Calculated properties

NdTbGaAlO₆(-112) in P-1 (against: GaN) was studied in HSE06, as a correction to r2SCAN (remark: 4f levels left out), where its ionization potential from the HSE06 hybrid functional equals 7.92 eV and its electron affinity (EA) from the HSE06 hybrid functional equals 1.09 eV. Within HSE06, as a correction to r2SCAN+rVV10, Ga₆SbIO₁₄F₂(010) in C2/m is found to have an ionization potential from the HSE06 hybrid functional of 9.08 eV and an electron affinity (EA) from the HSE06 hybrid functional of 6.87 eV. Ni₄MnRe₂As₄TeO₂₆(001) in P-1 was studied in HSE06, as a correction to r2SCAN+U+rVV10, where its ionization potential from the HSE06 hybrid functional equals 9.90 eV and its depth of the HSE06 conduction band edge below the vacuum level at the most stable surface equals 6.11 eV. cinnabar HgTe(10-10) was studied in HSE06, as a correction to r2SCAN+rVV10, where its ionization potential from the HSE06 hybrid functional equals 5.13 eV and its electron affinity (EA) from the HSE06 hybrid functional equals 4.25 eV. Experimentally, HgTe (F-43m) has an ionisation energy of 5.5 eV (photoelectric threshold) and an electron affinity of 5.5 eV. Within HSE06, as a correction to r2SCAN+U+rVV10, the (110) surface of MnO(SO4) in C2/c (remark: edges about 0.9 eV higher on a face of like energy) is found to have an ionization potential from the HSE06 hybrid functional of 9.00 eV and a depth of the HSE06 conduction band edge below the vacuum level at the most stable surface of 6.80 eV. Within HSE06, as a correction to r2SCAN+rVV10, Cs₂MgGeTe₂Se₂(100) in C2/c (remark: a learned potential puts a cut that couldn't be used 0.08 J/m² lower) is found to have an ionization potential from the HSE06 hybrid functional of 5.19 eV and a depth of the HSE06 conduction band edge below the vacuum level at the most stable surface of 2.88 eV. Within HSE06, as a correction to r2SCAN+rVV10, FrLi₂Al₆Sb₃Te₆(001) in P-4m2 is found to have an ionization potential from the HSE06 hybrid functional of 1.97 eV and an electron affinity (EA) from the HSE06 hybrid functional of 0.21 eV. NbS₃-I(001) (against: TiO2) was studied in HSE06, with the vacuum from r2SCAN+rVV10, where its ionization potential from the HSE06 hybrid functional equals 5.33 eV and its electron affinity (EA) from the HSE06 hybrid functional equals 4.24 eV.